crystal & space group & system & functional & remark & IP [eV] \\
\hline
CdFrP & P4/nmm, no. 129 & (100) slab, slab thickness = 20.2 Å & r2SCAN meta-GGA & - & 2.9 \\
GaFrSSe & P-1, no. 2 & (100) slab, slab thickness = 11.1 Å & r2SCAN meta-GGA & - & 5.4 \\
PbFCl-type BaFI & - & (100) slab, slab thickness = 9.2 Å & AM05 & - & 5.0 \\
BiMgS2Br & - & slab model of the (100) surface, slab thickness of about 13 Å, surface indexed in the ordered cell & WC & - & 5.1 \\
CuZnGaSe3 & Cm & (010) surface, 4.0 Å film & r2SCAN+rVV10 & - & 5.3 \\
inverse perovskite Sr3GeO & Pnma, no. 62 & (100) slab, slab thickness = 7.1 Å & r2SCAN meta-GGA & - & 2.0 \\
TiZrI4 & - & neutral iodine vacancy defect (Vac_{I}) (site 2 of 4) in a sheet, cell size N_atoms = 36 & r2SCAN meta-GGA & - & 4.2 \\
HgAg2GeSe4 & I-42m, no. 121 & (100) slab, slab thickness = 14.7 Å & HISS+SOC & - & 6.7 \\
potassium aurate(III) & Cmcm, no. 63 & (100) slab, slab thickness = 6.5 Å & WC & - & 3.7 \\
AgScBaS2Se & Cmcm, no. 63 & (110) slab, slab thickness = 11.5 Å & vdW-DF-C09 & - & 4.4 \\
titanium(II) chloride & - & zirconium at the titanium position (Zr_{Ti}) in a sheet, substitution level 1/12 & HISS & - & 4.6 \\
AlGa4AsSb4 & Cm, no. 8 & (010) slab, slab thickness = 8.5 Å & DFT-LDA & - & 4.8 \\
Pt3SeS5 & Cm, no. 8 & isolated sheet, 1 monolayer & r2SCAN+rVV10 & doubtful & 6.3 \\
CdPb3SSe3 & Cm, no. 8 & (010) slab, slab thickness = 4.2 Å & HLE16 & - & 6.0 \\
ScInS3 & P21/m & sheet, 1 layer & vdW-DF2 & - & 6.8 \\
ZnPdF6 & R-3, no. 148 & (11-20) slab, slab thickness = 7.5 Å & GGA-PBEsol & - & 8.5 \\
InSb2S4F & - & isolated sheet & EV93 & - & 5.6 \\
NaK4At5 & R-3m, no. 166 & (11-20) slab, slab thickness = 5.0 Å & GGA-PBEsol & - & 5.4 \\
CdScCsBr6 & P312, no. 149 & (11-20) slab, slab thickness = 3.5 Å & r2SCAN meta-GGA & - & 6.7 \\
La2Hf2O5Se2 & I4/mmm & (101) surface, 8.0 Å film & GGA-PBEsol & - & 4.2 \\
MgCdS2 & Pmc21 & (010) surface, 21.1 Å film & HISS & - & 7.4 \\
Zn4CdTe5 & Cm, no. 8 & (010) slab, slab thickness = 6.5 Å & r2SCAN+D4 & - & 5.4 \\
cadmium diarsenide & P41212, no. 92 & (001) slab, slab thickness = 10.3 Å & r2SCAN meta-GGA & - & 4.7 \\
ZnAuLaAs2 & P3m1, no. 156 & (11-20) slab, slab thickness = 6.5 Å & HSE06 hybrid DFT & - & 4.3 \\